{"compound": "Ir4Cu", "space_group": "I4/m", "method": "DFT-r2SCAN", "density of states within about 0.4 eV of the Fermi level [states/eV per atom]": 0.886}
{"compound": "NiCu2", "space_group": "P-3m1", "system": "neutral nickel vacancy, 27-atom host supercell", "method": "DFT-PBEsol", "remark": "doubtful", "net spin moment of the cell [μB]": 0.787}
{"compound": "SrBe2P2", "space_group": "I4/mmm", "method": "DFT-PBEsol", "bulk modulus [GPa]": 75}
{"compound": "Zn2SeTe", "space_group": "Cm", "system": "(010) surface, 8.3 Å film", "method": "DFT-HSE06", "ionization energy [eV]": 6.01}
{"compound": "Al2B2PSbAs2", "space_group": "P1", "method": "PET-MAD-S 1.6 (machine-learned potential)", "bulk modulus [GPa]": 81}
{"compound": "Pt7ZnSi2", "space_group": "I4/mmm", "system": "neutral zinc-on-platinum antisite (12-fold site), 30-atom host supercell", "method": "DFT-PBEsol", "density of states within about 0.4 eV of the Fermi level [states/eV per atom]": 0.353}
{"compound": "SrPt4Ga2", "space_group": "P42/mnm", "system": "(001) surface, 10.0 Å film", "method": "DFT-HSE06", "remark": "doubtful", "density of states within about 0.2 eV of the Fermi level [states/eV per atom]": 0.257}
{"compound": "LiLaO2", "space_group": "P4/nmm", "method": "DFT-PBEsol", "remark": "doubtful", "hole mass (harmonic mean over directions) [m_e]": 1.827}
{"compound": "GeAsSe", "system": "arsenic-site silicon in a sheet, 1-in-12 replacement", "method": "DFT-HSE06", "remark": "doubtful: it includes the strain energy of another functional's geometry", "substitution energy [eV]": 1.69}
{"compound": "CoO8Cl2", "system": "Br substituting for Cl in a sheet, 1 in 6", "method": "r²SCAN+rVV10", "electron affinity [eV]": 5.83}
{"compound": "Fe2Co3", "space_group": "I4/mmm", "system": "cobalt-site nickel (8-fold site), 1-in-15 replacement", "method": "MACE-MPA-0 (machine-learned potential)", "substitution energy [eV]": 0.27}
{"compound": "MnTiVS4", "space_group": "Cm", "system": "(010) face, 8.1 Å thick layer", "method": "DFT-r2SCAN", "remark": "doubtful", "ionization energy [eV]": 5.11}